Relaxed structures from a DFT study of As on O's site at the perfect basal screw dislocation in ZnO (P63mc)

They can include metastable forms and reference structures, such as a clean host or a free molecule. Learned potentials proposed many of the starting structures, and made any amorphous part.

The defect in the dipole's cell (AsO287Zn288, charge +2, net moment 1 μB), relaxed in r2SCAN:
576
Lattice="16.8602 -15.5683 1.6174 16.7856 15.5684 -1.618 0 0 12.941" pbc="T T T"
O 23.579 7.494 -0.761
Zn 10.512 8.04 -0.608
O 21.757 4.867 -0.462
Zn 21.721 8.127 -0.539
O 21.722 10.093 -0.498
Zn 12.379 5.474 -0.392
O 12.377 7.452 -0.449
O 17.991 7.466 -0.42
Zn 16.12 8.085 -0.386
O 16.121 10.059 -0.375
Zn 12.391 10.661 -0.434
Zn 17.985 10.695 -0.392
Zn 21.68 2.931 -0.306
O 16.13 4.865 -0.32
Zn 17.988 5.497 -0.349
O 17.974 12.668 -0.302
Zn 16.106 13.279 -0.274
O 12.345 2.276 -0.195
O 17.978 2.267 -0.188
Zn 16.103 2.897 -0.155
O 16.131 -0.32 0.116
Zn 17.98 0.307 0.102
Zn 12.377 0.315 0.181
O 3.929 2.295 0.21
Zn 30.105 2.895 0.182
O 17.988 -2.914 0.311
Zn 16.113 -2.293 0.293
O 21.782 -0.291 0.308
O 12.379 -2.899 0.368
O 10.532 -0.292 0.403
O 26.416 2.346 0.364
Zn 21.741 -2.288 0.463
Zn 7.712 2.873 0.461
O 10.516 -5.471 0.647
Zn 10.522 -2.256 0.565
O 7.711 4.856 0.601
Zn 26.417 5.532 0.554
Zn 23.575 -4.964 0.797
O 23.593 -2.925 0.799
Zn 6.795 -4.833 0.925
Zn 24.647 3.007 0.937
O 24.545 4.928 0.883
Zn 24.514 8.119 0.867
O 27.384 -5.541 1.023
O 6.787 -2.86 0.99
Zn 9.555 5.449 1.028
O 9.555 7.436 1.007
O 20.79 7.477 1.074
Zn 20.782 10.712 1.121
Zn 4.926 -2.258 1.211
Zn 27.373 -2.305 1.167
O 13.322 4.86 1.224
Zn 20.788 5.517 1.152
O 15.188 7.459 1.231
Zn 13.319 8.067 1.171
Zn 18.919 8.1 1.199
O 13.323 10.044 1.177
O 18.921 10.071 1.225
Zn 15.19 10.673 1.248
O 29.224 -2.928 1.291
Zn 6.777 0.364 1.284
O 9.488 2.258 1.251
O 20.751 2.259 1.297
O 18.934 4.878 1.273
Zn 15.185 5.486 1.297
O 15.18 12.647 1.344
Zn 18.907 13.295 1.319
O 4.935 -0.286 1.433
O 27.384 -0.331 1.377
Zn 23.361 0.374 1.407
Zn 13.296 2.892 1.424
Zn 18.879 2.919 1.432
O 32.959 -0.316 1.506
Zn 1.183 0.316 1.501
Zn 29.262 0.294 1.504
O 15.166 2.271 1.461
O 18.893 -0.338 1.748
Zn 15.181 0.304 1.727
O 15.178 -13.298 1.75
Zn 18.928 -12.658 1.756
O 13.324 -0.311 1.803
Zn 20.675 0.342 1.835
O 29.19 2.253 1.821
Zn 4.874 2.914 1.832
O 18.93 -10.684 1.922
Zn 15.187 -10.079 1.919
O 15.18 -2.912 1.91
Zn 18.902 -2.318 1.937
O 13.314 -10.707 1.995
Zn 20.796 -10.071 2.016
O 15.176 -8.106 1.996
Zn 18.918 -7.485 2.014
O 18.918 -5.503 2.012
Zn 15.178 -4.886 1.998
Zn 13.312 -2.281 1.986
Zn 9.541 0.34 2.008
Zn 27.369 2.915 2.017
O 20.791 -8.091 2.126
Zn 13.314 -7.471 2.07
O 13.312 -5.501 2.084
Zn 20.777 -4.903 2.126
O 20.784 -2.911 2.064
O 6.709 2.265 2.054
O 9.586 -8.077 2.227
O 9.566 -2.875 2.186
O 27.315 4.868 2.184
Zn 6.754 5.46 2.23
Zn 24.563 -7.522 2.346
Zn 9.58 -4.847 2.267
O 24.573 -5.524 2.372
Zn 24.607 -2.416 2.419
O 23.515 2.184 2.356
O 7.726 -5.479 2.543
Zn 23.579 5.511 2.515
O 23.576 7.471 2.483
Zn 7.737 -2.231 2.615
O 24.662 -0.45 2.553
O 10.516 4.85 2.643
Zn 10.513 8.03 2.628
Zn 26.449 -4.95 2.652
Zn 21.717 8.114 2.697
O 21.721 10.082 2.737
O 26.448 -2.972 2.771
O 3.989 -2.884 2.827
O 21.732 4.861 2.766
Zn 12.379 5.469 2.844
O 12.381 7.444 2.788
O 17.991 7.47 2.817
Zn 12.389 10.646 2.801
Zn 17.987 10.691 2.846
Zn 30.175 -2.315 2.917
O 7.786 -0.261 2.861
Zn 10.488 2.885 2.873
Zn 21.712 2.906 2.898
O 16.125 4.866 2.915
Zn 17.983 5.503 2.892
Zn 16.119 8.085 2.851
O 16.122 10.058 2.865
O 17.979 12.664 2.937
Zn 26.438 0.278 3.028
O 12.345 2.273 3.04
O 17.965 2.265 3.046
Zn 16.111 13.273 2.967
O 2.125 -0.302 3.117
O 30.184 -0.342 3.106
Zn 3.988 0.339 3.059
Zn 32.048 0.299 3.138
Zn 16.092 2.898 3.082
O 17.991 -13.286 3.373
Zn 16.126 -12.672 3.366
O 16.109 -0.324 3.355
O 21.817 -0.326 3.411
Zn 12.373 0.312 3.415
Zn 17.952 0.308 3.362
O 3.93 2.29 3.449
Zn 30.136 2.896 3.437
O 16.121 -10.701 3.535
Zn 17.989 -10.075 3.54
Zn 16.102 -2.297 3.532
O 21.745 -10.679 3.631
Zn 12.401 -10.065 3.62
O 17.982 -8.099 3.631
Zn 16.112 -7.486 3.614
O 16.11 -5.51 3.618
Zn 17.974 -4.898 3.632
O 12.375 -2.908 3.603
O 17.975 -2.919 3.556
O 10.529 -0.294 3.635
O 26.316 2.212 3.571
O 12.374 -8.099 3.687
Zn 21.74 -7.501 3.742
O 21.741 -5.511 3.735
Zn 12.376 -4.878 3.7
Zn 21.723 -2.351 3.679
Zn 7.715 2.863 3.699
Zn 10.522 -2.256 3.799
O 7.715 4.844 3.842
Zn 26.346 5.471 3.8
Zn 10.515 -7.464 3.861
O 10.511 -5.494 3.888
O 23.603 -8.12 3.958
Zn 23.601 -4.938 3.993
O 23.581 -2.941 4.027
Zn 23.592 -0.013 4.132
Zn 24.48 2.772 4.07
O 24.503 4.751 4.102
Zn 24.51 8.12 4.1
Zn 6.791 -4.837 4.16
O 6.787 -2.864 4.226
O 9.555 7.431 4.247
O 27.388 -5.559 4.256
Zn 9.557 5.447 4.266
O 20.788 7.464 4.31
Zn 4.925 -2.26 4.449
Zn 27.39 -2.328 4.399
Zn 20.782 5.498 4.385
Zn 13.317 8.062 4.408
Zn 18.921 8.097 4.437
O 13.322 10.038 4.418
Zn 20.783 10.707 4.357
O 29.245 -2.948 4.532
Zn 6.777 0.362 4.522
O 20.761 2.246 4.504
O 9.491 2.253 4.491
O 13.319 4.86 4.462
O 18.925 4.868 4.508
Zn 15.183 5.485 4.534
O 15.188 7.457 4.468
O 18.923 10.068 4.463
Zn 15.187 10.672 4.484
O 27.418 -0.36 4.601
O 15.178 12.646 4.584
Zn 18.909 13.293 4.558
O 4.934 -0.289 4.672
Zn 1.194 0.315 4.743
Zn 29.262 0.294 4.726
O 15.158 2.27 4.698
Zn 13.29 2.893 4.662
Zn 18.897 2.904 4.659
O 32.974 -0.322 4.756
O 15.202 -13.302 4.993
Zn 18.929 -12.662 4.991
O 13.312 -0.316 5.039
O 18.941 -0.328 4.956
Zn 15.164 0.305 4.966
Zn 20.775 0.319 5.004
O 29.16 2.258 5.039
O 15.172 -2.917 5.148
Zn 4.875 2.915 5.069
O 13.324 -10.707 5.235
O 18.93 -10.688 5.157
Zn 15.194 -10.077 5.156
Zn 20.797 -10.076 5.25
O 15.177 -8.106 5.233
Zn 18.921 -7.49 5.247
O 18.924 -5.51 5.245
Zn 15.173 -4.89 5.234
Zn 13.306 -2.285 5.221
Zn 18.908 -2.306 5.169
Zn 9.544 0.338 5.246
Zn 27.303 2.874 5.184
Zn 13.314 -7.479 5.307
O 13.308 -5.508 5.32
O 20.779 -2.92 5.297
O 6.709 2.264 5.294
O 20.791 -8.098 5.358
Zn 20.786 -4.909 5.356
O 9.568 -2.875 5.421
O 27.301 4.834 5.406
O 9.564 -8.127 5.466
Zn 9.579 -4.845 5.499
Zn 6.756 5.459 5.464
Zn 24.562 -7.523 5.574
O 24.574 -5.532 5.594
Zn 24.608 -2.453 5.65
O 24.719 -0.479 5.578
O 23.512 2.095 5.734
Zn 23.578 5.473 5.705
O 23.578 7.44 5.705
O 7.725 -5.483 5.778
Zn 26.451 -4.964 5.879
Zn 7.738 -2.231 5.85
O 10.518 4.848 5.883
Zn 10.511 8.039 5.863
Zn 21.724 8.103 5.926
O 26.454 -2.986 6.01
O 21.729 4.836 5.997
O 12.378 7.446 6.028
O 21.725 10.073 5.971
Zn 12.385 10.649 6.034
O 3.99 -2.89 6.064
O 7.789 -0.262 6.097
Zn 10.492 2.883 6.113
Zn 21.708 2.872 6.125
Zn 12.38 5.47 6.084
Zn 17.978 5.498 6.124
O 17.988 7.466 6.052
Zn 16.117 8.084 6.087
O 16.121 10.058 6.102
Zn 17.985 10.692 6.081
Zn 30.174 -2.311 6.153
Zn 26.456 0.261 6.223
O 16.12 4.864 6.152
O 17.974 12.665 6.174
Zn 16.106 13.277 6.205
O 30.18 -0.338 6.344
Zn 3.989 0.342 6.298
O 12.35 2.273 6.282
O 17.961 2.263 6.27
Zn 16.091 2.896 6.315
O 2.128 -0.304 6.361
Zn 32.043 0.301 6.374
O 18.001 -13.288 6.613
Zn 16.141 -12.67 6.609
O 16.109 -0.326 6.579
O 21.766 -0.334 6.618
Zn 17.957 0.302 6.556
Zn 30.123 2.897 6.648
Zn 12.38 0.313 6.659
O 3.932 2.293 6.688
O 16.127 -10.699 6.773
Zn 12.379 -10.079 6.847
Zn 17.994 -10.074 6.777
Zn 16.114 -7.485 6.85
O 12.377 -2.907 6.844
O 17.974 -2.923 6.78
Zn 16.104 -2.297 6.762
O 26.33 2.201 6.798
O 21.745 -10.678 6.868
O 12.368 -8.109 6.92
O 17.984 -8.099 6.867
O 16.111 -5.511 6.853
Zn 12.376 -4.877 6.936
Zn 17.975 -4.9 6.859
Zn 21.735 -2.323 6.905
O 10.534 -0.29 6.875
Zn 23.585 0.31 6.941
Zn 7.714 2.871 6.938
Zn 21.741 -7.51 6.973
O 21.74 -5.525 6.967
Zn 10.524 -2.253 7.035
Zn 26.373 5.504 7.016
Zn 10.512 -7.467 7.074
O 10.512 -5.497 7.115
O 7.713 4.853 7.083
O 23.605 -8.122 7.193
Zn 23.599 -4.942 7.204
O 23.573 -2.957 7.244
Zn 24.533 2.888 7.265
O 24.521 4.836 7.335
Zn 24.51 8.122 7.315
Zn 6.79 -4.833 7.393
O 27.381 -5.548 7.502
O 6.786 -2.862 7.46
Zn 9.557 5.449 7.501
O 9.553 7.433 7.479
O 20.786 7.468 7.54
Zn 27.383 -2.322 7.627
Zn 20.773 5.502 7.6
Zn 13.319 8.069 7.644
Zn 20.782 10.707 7.586
Zn 4.926 -2.257 7.683
O 9.49 2.259 7.729
O 20.738 2.253 7.748
O 13.324 4.86 7.701
O 18.92 4.868 7.741
O 15.187 7.458 7.706
Zn 18.918 8.096 7.671
O 13.319 10.047 7.655
O 18.922 10.068 7.697
Zn 15.186 10.676 7.719
O 29.234 -2.943 7.77
O 27.397 -0.352 7.84
Zn 6.779 0.366 7.757
Zn 15.189 5.484 7.776
O 15.165 12.652 7.821
Zn 18.909 13.297 7.791
O 4.938 -0.287 7.908
O 15.174 2.27 7.942
Zn 13.303 2.892 7.902
Zn 18.874 2.904 7.888
O 32.961 -0.319 7.999
Zn 1.183 0.316 7.98
Zn 29.246 0.297 7.953
O 15.193 -13.299 8.222
Zn 18.932 -12.658 8.233
O 18.881 -0.342 8.175
Zn 15.194 0.302 8.21
Zn 20.703 0.311 8.167
O 13.333 -0.31 8.278
O 29.176 2.26 8.267
Zn 4.879 2.925 8.306
O 18.934 -10.684 8.397
Zn 15.191 -10.077 8.388
O 15.184 -2.911 8.389
Zn 18.907 -2.314 8.394
Zn 27.339 2.904 8.375
O 13.321 -10.706 8.461
Zn 20.799 -10.069 8.487
O 15.177 -8.104 8.468
Zn 13.313 -7.477 8.533
Zn 18.919 -7.488 8.484
O 18.916 -5.508 8.48
Zn 15.179 -4.886 8.47
O 20.779 -2.932 8.515
Zn 13.317 -2.279 8.456
O 24.628 -0.336 8.541
Zn 9.545 0.343 8.483
O 6.709 2.266 8.53
O 20.792 -8.09 8.598
O 13.314 -5.506 8.553
Zn 20.779 -4.912 8.573
O 27.314 4.859 8.628
O 9.574 -8.101 8.695
Zn 9.579 -4.842 8.726
O 9.568 -2.872 8.654
Zn 6.758 5.487 8.703
Zn 24.564 -7.521 8.801
O 24.571 -5.527 8.816
Zn 24.576 -2.304 8.8
O 23.484 2.286 8.924
Zn 23.556 5.539 8.92
O 23.572 7.494 8.934
O 7.727 -5.479 9.006
Zn 26.431 -4.911 9.1
Zn 7.739 -2.229 9.085
O 10.516 4.859 9.122
Zn 10.51 8.051 9.085
O 26.393 -2.925 9.238
O 21.718 4.89 9.233
Zn 21.709 8.118 9.16
O 21.72 10.086 9.205
O 3.988 -2.889 9.296
O 7.79 -0.26 9.332
Zn 10.492 2.893 9.35
Zn 12.379 5.476 9.317
O 12.371 7.454 9.261
O 17.993 7.463 9.291
Zn 16.122 8.085 9.322
O 16.121 10.059 9.335
Zn 12.381 10.67 9.263
Zn 17.986 10.694 9.314
Zn 30.163 -2.305 9.388
Zn 26.367 0.326 9.389
Zn 21.646 2.939 9.353
O 16.134 4.861 9.391
Zn 17.994 5.493 9.37
O 17.972 12.667 9.406
Zn 16.106 13.279 9.436
Zn 3.988 0.346 9.531
O 12.347 2.275 9.514
O 17.992 2.259 9.529
O 2.127 -0.301 9.594
O 30.141 -0.332 9.588
Zn 32.016 0.3 9.612
Zn 16.116 2.89 9.558
O 17.992 -13.286 9.848
Zn 16.128 -12.671 9.844
O 21.612 -0.352 9.799
O 16.144 -0.318 9.829
Zn 18.007 0.293 9.826
Zn 23.362 0.444 9.755
Zn 12.38 0.315 9.889
O 3.93 2.298 9.92
Zn 30.113 2.896 9.89
O 16.124 -10.699 10.007
Zn 17.991 -10.071 10.013
O 17.995 -2.908 10.031
Zn 16.119 -2.291 10.002
O 26.356 2.257 9.997
O 21.752 -10.667 10.105
Zn 12.397 -10.067 10.078
O 17.984 -8.095 10.105
Zn 16.114 -7.48 10.084
O 16.119 -5.504 10.089
Zn 17.982 -4.888 10.099
O 12.38 -2.899 10.075
Zn 21.708 -2.313 10.121
O 10.536 -0.29 10.109
O 12.373 -8.099 10.153
Zn 21.735 -7.491 10.211
O 21.73 -5.496 10.207
Zn 12.383 -4.868 10.167
Zn 7.715 2.879 10.171
Zn 26.409 5.565 10.235
Zn 10.522 -7.439 10.3
O 10.517 -5.474 10.346
Zn 10.524 -2.254 10.269
Zn 24.604 3.056 10.341
O 7.715 4.862 10.312
O 23.607 -8.085 10.435
Zn 23.583 -4.931 10.386
O 23.594 -2.882 10.441
Zn 6.791 -4.836 10.625
O 24.536 4.955 10.55
Zn 24.508 8.131 10.558
O 27.373 -5.528 10.712
O 6.786 -2.862 10.693
Zn 9.551 5.478 10.732
O 9.54 7.472 10.709
Zn 27.351 -2.285 10.846
O 20.79 7.481 10.785
Zn 20.783 10.714 10.823
Zn 4.926 -2.257 10.915
O 13.324 4.862 10.932
Zn 20.791 5.521 10.862
O 15.184 7.461 10.937
Zn 13.317 8.076 10.875
Zn 18.92 8.105 10.907
O 13.313 10.055 10.879
O 18.923 10.074 10.931
O 29.197 -2.916 11.001
Zn 6.778 0.369 10.99
O 20.82 2.243 11.028
O 9.487 2.257 10.961
O 18.946 4.855 10.985
Zn 15.187 5.486 11.004
Zn 15.184 10.677 10.951
O 15.162 12.654 11.049
Zn 18.909 13.298 11.024
O 4.937 -0.286 11.139
O 27.265 -0.308 11.074
Zn 13.3 2.894 11.132
Zn 18.927 2.886 11.14
O 32.957 -0.317 11.224
Zn 1.18 0.317 11.211
Zn 29.186 0.296 11.181
O 15.169 2.272 11.17
Zn 15.187 0.305 11.436
O 15.183 -13.299 11.46
Zn 18.928 -12.657 11.465
O 13.33 -0.308 11.511
O 18.974 -0.315 11.457
Zn 20.835 0.293 11.511
O 29.146 2.257 11.505
Zn 4.876 2.926 11.539
O 18.932 -10.683 11.63
Zn 15.191 -10.075 11.623
O 15.183 -2.909 11.618
Zn 18.929 -2.294 11.643
Zn 27.321 2.952 11.617
O 13.32 -10.706 11.699
Zn 20.796 -10.066 11.721
O 15.177 -8.102 11.701
Zn 18.921 -7.477 11.718
O 18.933 -5.494 11.717
Zn 15.18 -4.883 11.704
Zn 13.316 -2.277 11.691
Zn 9.544 0.341 11.716
O 20.791 -8.087 11.829
Zn 13.315 -7.469 11.769
O 13.315 -5.499 11.788
Zn 20.79 -4.88 11.829
O 20.819 -2.886 11.781
O 6.708 2.269 11.76
O 9.584 -8.052 11.925
O 9.567 -2.869 11.889
O 27.312 4.895 11.854
Zn 6.758 5.488 11.931
Zn 24.556 -7.458 12.041
Zn 9.581 -4.841 11.965
As 24.146 0.624 12.002
O 24.555 -5.416 12.059
Zn 24.548 -2.799 12.078
O 7.726 -5.469 12.244
O 23.694 2.414 12.151
Zn 23.596 5.535 12.195
Zn 26.482 -4.956 12.35
Zn 7.737 -2.23 12.319
O 10.514 4.862 12.344
O 3.989 -2.883 12.53
O 26.409 -2.929 12.472
Zn 30.162 -2.3 12.616
O 7.788 -0.26 12.565
Zn 10.489 2.894 12.577
O 2.126 -0.3 12.823
O 30.134 -0.324 12.792
Zn 3.988 0.343 12.763
Zn 32.013 0.302 12.836
Zn 26.547 0.431 12.763
O 17.988 -13.285 13.08
Zn 16.126 -12.669 13.077
O 16.122 -10.698 13.242
Zn 17.989 -10.069 13.246
O 21.751 -10.665 13.338
Zn 12.405 -10.055 13.316
O 17.984 -8.093 13.336
Zn 16.112 -7.483 13.319
O 16.115 -5.507 13.323
Zn 17.978 -4.893 13.331
O 12.377 -8.089 13.39
Zn 21.731 -7.5 13.446
O 21.73 -5.507 13.447
Zn 12.383 -4.868 13.404
Zn 10.523 -7.437 13.552
O 23.609 -8.083 13.654
